Computed values

[r2SCAN] Bi2Ir2O7 (Fd-3m), dilute Si solute (remark: it replaces Bi): solution energy at the solubility limit = 0.88 eV, change in volume on solute incorporation = -3.1 Å³ per solute atom
[r2SCAN] β-Li3TaO4 (C2/c), neutral Ta vacancy, Ta-rich: formation energy without structural relaxation = 18.66 eV, total moment difference (final − initial) = 1 μB
[r²SCAN with HSE06 band edges] ErPO4 (I41/amd), interstitial H (remark: further charges may be stable; 4f levels left out): transition level (1+/1-) above Ev = 4.91 eV, transition level (1+/1-) below Ec = 3.18 eV
[r²SCAN+U] Ni0.75Mg0.25WO4 (P2/c), random alloy: atomic volume = 10.8 Å^3/atom
[r2SCAN] indium gallium zinc oxide (InGaZnO4) (P2/m), nearest-neighbor Sn_Ga–v_In pair, an ordered alloy (remark: the host may rearrange around Sn_Ga–v_In(+1); Sn_Ga–v_In(-1) can rearrange into a lower defect; Sn_Ga–v_In can rearrange into a lower defect): transition level (1+/1-) above Ev = 0.00 eV
[HSE06] Zr5Ti7O24 (Pc), Nb_Ti, site 2a at 0.35 0.08 0.75: donor level (1+/0) above Ev = 4.02 eV, donor level (1+/0) below Ec = 0.81 eV
[r2SCAN] Mn3Pt (I4/mmm), (101) surface, ending in half a plane of Mn over Mn and Pt: work function φ = 3.61 eV
[HSE06] Sr2NdSbO6 (P21/c), (001) surface, ending in 2 O over NdSb, from the bulk band edges (remark: 4f levels left out): E_vac − E_VBM = 6.34 eV